DFT results

compound, space group, functional, result, measured
PaRb3Te4, Cmmm, r2SCAN+rVV10 shifted to the HSE06 gap, long-wavelength refractive index 2.35; high-frequency dielectric constant 5.50; real refractive index (589 nm) 2.85; static electronic birefringence 0.259; 589 nm birefringence 0.697; photon energy at which the direct absorption coefficient reaches 1 μm⁻¹ 1.93 eV, -
Cl8CrRbSn2, P-1, r2SCAN+U+rVV10 shifted to the HSE06 gap, long-wavelength refractive index 1.95; high-frequency dielectric constant 3.79; real refractive index (589 nm) 2.01; static electronic birefringence 0.074; 589 nm birefringence 0.086; Abbe number 20, -
C2H2BF3IN, P21/c, r2SCAN+rVV10 shifted to the HSE06 gap, long-wavelength refractive index 1.67; high-frequency dielectric constant 2.80; real refractive index (589 nm) 1.70; static electronic birefringence 0.212; 589 nm birefringence 0.233; Abbe number 33, -
Br3LiMg, C2/m, r2SCAN+rVV10 shifted to the HSE06 gap, long-wavelength refractive index 1.84; high-frequency dielectric constant 3.37; real refractive index (589 nm) 1.87; static electronic birefringence 0.006; 589 nm birefringence 0.006; Abbe number 37, -
FeIn2SeTe3, P1, r2SCAN+rVV10 shifted to the HSE06 gap, long-wavelength refractive index 2.79; high-frequency dielectric constant 7.80; real refractive index (589 nm) 3.11; static electronic birefringence 0.095; 589 nm birefringence 0.258; photon energy at which the direct absorption coefficient reaches 1 μm⁻¹ 1.87 eV, -
MnOPSi, Pmc2_1, r2SCAN shifted to the HSE06 gap, long-wavelength refractive index 3.16; high-frequency dielectric constant 9.99; real refractive index (589 nm) 2.19; static electronic birefringence 0.563; 589 nm birefringence 1.141; photon energy at which the direct absorption coefficient reaches 1 μm⁻¹ 1.14 eV, -
NaO12Sb3Sr4, P2_1/c, r2SCAN shifted to the HSE06 gap, long-wavelength refractive index 1.88; high-frequency dielectric constant 3.55; real refractive index (589 nm) 1.92; static electronic birefringence 0.008; 589 nm birefringence 0.009; Abbe number 37, -
H6Li4Zn, Cc, r2SCAN shifted to the HSE06 gap, long-wavelength refractive index 1.79; high-frequency dielectric constant 3.20; real refractive index (589 nm) 1.84; static electronic birefringence 0.032; 589 nm birefringence 0.037; Abbe number 23, -
orthorhombic perovskite potassium manganese trifluoride, Pnma, r2SCAN+U shifted to the HSE06 gap, long-wavelength refractive index 1.47; high-frequency dielectric constant 2.17; real refractive index (589 nm) 1.48; static electronic birefringence 0.001; 589 nm birefringence 0.001; Abbe number 75, "KMnF3 (Pm-3m): electronic permittivity 2.07 (infrared reflection); KMnF3 (cubic, Pm-3m): refractive index 1.4464 (at 605 nm, 298 K)"
Na2SbSe4Tm, P2/m, r2SCAN+rVV10 shifted to the HSE06 gap, long-wavelength refractive index 2.86; high-frequency dielectric constant 8.18; real refractive index (589 nm) 3.34; static electronic birefringence 0.301; 589 nm birefringence 0.558; photon energy at which the direct absorption coefficient reaches 1 μm⁻¹ 2.05 eV, -
Cd2IP2Sb, C2/c, r2SCAN+rVV10 shifted to the HSE06 gap, long-wavelength refractive index 3.01; high-frequency dielectric constant 9.09; real refractive index (589 nm) 3.53; static electronic birefringence 0.038; 589 nm birefringence 0.123; photon energy at which the direct absorption coefficient reaches 1 μm⁻¹ 2.35 eV, -
NaB6C6N12H30I, R-3, r2SCAN+rVV10 shifted to the HSE06 gap, long-wavelength refractive index 1.63; high-frequency dielectric constant 2.64; real refractive index (589 nm) 1.65; static electronic birefringence 0.148; 589 nm birefringence 0.158; Abbe number 42, -
Cs3Np2RbTe6, C2/m, r2SCAN+rVV10 shifted to the HSE06 gap, long-wavelength refractive index 2.51; high-frequency dielectric constant 6.29; real refractive index (589 nm) 2.62; static electronic birefringence 0.321; 589 nm birefringence 0.372; photon energy at which the direct absorption coefficient reaches 1 μm⁻¹ 1.21 eV, -
Am3CmV4O16, C222, r2SCAN shifted to the HSE06 gap, long-wavelength refractive index 2.05; high-frequency dielectric constant 4.19; real refractive index (589 nm) 2.10; static electronic birefringence 0.141; 589 nm birefringence 0.150; Abbe number 25, -
CrLa3Mn3O12Sr, R3, r2SCAN+U shifted to the HSE06 gap, long-wavelength refractive index 3.00; high-frequency dielectric constant 8.98; real refractive index (589 nm) 1.93; static electronic birefringence 0.206; 589 nm birefringence 0.781; photon energy at which the direct absorption coefficient reaches 1 μm⁻¹ 1.17 eV, -
Li5ReN4, Pmmn, r2SCAN shifted to the HSE06 gap, long-wavelength refractive index 2.20; high-frequency dielectric constant 4.82; real refractive index (589 nm) 2.28; static electronic birefringence 0.107; 589 nm birefringence 0.123; Abbe number 18, -
CaSe2, I4/mcm, r2SCAN shifted to the HSE06 gap, long-wavelength refractive index 2.62; high-frequency dielectric constant 6.85; real refractive index (589 nm) 2.87; static electronic birefringence 0.539; 589 nm birefringence 0.725; photon energy at which the direct absorption coefficient reaches 1 μm⁻¹ 2.58 eV, -
AgBa3NbS6, R-3c, r2SCAN+rVV10 shifted to the HSE06 gap, long-wavelength refractive index 2.78; high-frequency dielectric constant 7.74; real refractive index (589 nm) 3.51; static electronic birefringence 0.249; 589 nm birefringence 0.143; photon energy at which the direct absorption coefficient reaches 1 μm⁻¹ 1.60 eV, -
KHf2(AsO4)3, R-3c, r2SCAN shifted to the HSE06 gap, long-wavelength refractive index 1.67; high-frequency dielectric constant 2.81; real refractive index (589 nm) 1.69; static electronic birefringence 0.018; 589 nm birefringence 0.018; Abbe number 51, -
FrCmSe4, P4/nbm, r2SCAN+rVV10 shifted to the HSE06 gap, long-wavelength refractive index 2.61; high-frequency dielectric constant 6.81; real refractive index (589 nm) 2.97; static electronic birefringence 0.463; 589 nm birefringence 0.732; photon energy at which the direct absorption coefficient reaches 1 μm⁻¹ 2.21 eV, -
KAgF3, Pnma, r2SCAN shifted to the HSE06 gap, long-wavelength refractive index 2.16; high-frequency dielectric constant 4.66; real refractive index (589 nm) 2.77; static electronic birefringence 0.407; 589 nm birefringence 0.808; photon energy at which the direct absorption coefficient reaches 1 μm⁻¹ 2.24 eV, -
AgF5Pt, C2/c, r2SCAN shifted to the HSE06 gap, long-wavelength refractive index 2.23; high-frequency dielectric constant 4.99; real refractive index (589 nm) 1.91; static electronic birefringence 0.346; 589 nm birefringence 0.338; photon energy at which the direct absorption coefficient reaches 1 μm⁻¹ 1.35 eV, -
AsCl6CsGe, P312, r2SCAN+rVV10 shifted to the HSE06 gap, long-wavelength refractive index 1.95; high-frequency dielectric constant 3.80; real refractive index (589 nm) 2.03; static electronic birefringence 0.026; 589 nm birefringence 0.035; Abbe number 16, -
NaCuZrSe2S, Cmcm, r2SCAN shifted to the HSE06 gap, long-wavelength refractive index 2.98; high-frequency dielectric constant 8.89; real refractive index (589 nm) 3.39; static electronic birefringence 0.522; 589 nm birefringence 0.894; photon energy at which the direct absorption coefficient reaches 1 μm⁻¹ 1.17 eV, -
Ag5Cl8La, I-4, r2SCAN shifted to the HSE06 gap, long-wavelength refractive index 1.99; high-frequency dielectric constant 3.96; real refractive index (589 nm) 2.04; static electronic birefringence 0.012; 589 nm birefringence 0.013; Abbe number 28, -
(H3O)2SO4·6H2O, Cc, r2SCAN+rVV10 shifted to the HSE06 gap, long-wavelength refractive index 1.43; high-frequency dielectric constant 2.05; real refractive index (589 nm) 1.44; static electronic birefringence 0.022; 589 nm birefringence 0.022; Abbe number 88, -
Bi2ErS6Tl3, C2/m, r2SCAN+rVV10 shifted to the HSE06 gap, long-wavelength refractive index 3.16; high-frequency dielectric constant 9.97; real refractive index (589 nm) 3.79; static electronic birefringence 0.046; 589 nm birefringence 0.039; photon energy at which the direct absorption coefficient reaches 1 μm⁻¹ 2.13 eV, -
In2O7Pd2 pyrochlore, -, r2SCAN shifted to the HSE06 gap, long-wavelength refractive index 2.63; high-frequency dielectric constant 6.90; real refractive index (589 nm) 2.80; Abbe number 12; photon energy at which the direct absorption coefficient reaches 1 μm⁻¹ 3.54 eV; calculated onset–gap separation (E_onset − E_gap) 0.21 eV, -
YInBr6, C2, r2SCAN+rVV10 shifted to the HSE06 gap, long-wavelength refractive index 1.94; high-frequency dielectric constant 3.75; real refractive index (589 nm) 2.00; static electronic birefringence 0.031; 589 nm birefringence 0.039; Abbe number 21, -
Cl6NpSe4, P-1, r2SCAN+rVV10 shifted to the HSE06 gap, long-wavelength refractive index 2.27; high-frequency dielectric constant 5.15; real refractive index (589 nm) 2.38; static electronic birefringence 0.571; 589 nm birefringence 0.779; photon energy at which the direct absorption coefficient reaches 1 μm⁻¹ 1.93 eV, -
Na2Sm2Ti3O10, I4/mmm, r2SCAN shifted to the HSE06 gap, long-wavelength refractive index 2.09; high-frequency dielectric constant 4.35; real refractive index (589 nm) 2.14; static electronic birefringence 0.039; 589 nm birefringence 0.036; Abbe number 28, -
BiRbSeTe, R3m, r2SCAN shifted to the HSE06 gap with spin–orbit coupling, long-wavelength refractive index 3.38; high-frequency dielectric constant 11.4; real refractive index (589 nm) 3.77; static electronic birefringence 0.525; 589 nm birefringence 0.214; photon energy at which the direct absorption coefficient reaches 1 μm⁻¹ 1.20 eV, -